First-principles data

r²SCAN+U predicts that Rb<sub>2</sub>GaNp<sub>3</sub>O<sub>12</sub> (space group C2/m) has a Np–O nearest-neighbor distance of 1.91 Å, a Ga–O nearest-neighbor distance of 1.96 Å and a Rb–O nearest-neighbor distance of 3.16 Å.